Computed values

DFT-PBEsol gives a Ga-vacancy complex (GaNi–VNi) in cubic Ni (Fm3̄m, no. 225) (in the lowest-energy configuration along its migration path) (remark: the same calculation in RPBE missed its lab check) a lowest eigenvalue of the elastic dipole tensor (positive for lattice expansion) of -2.9 eV, an intermediate eigenvalue of the elastic dipole tensor (positive for lattice expansion) of -2.1 eV and an elastic dipole tensor, max. principal value (> 0 for expansion) of -1.5 eV.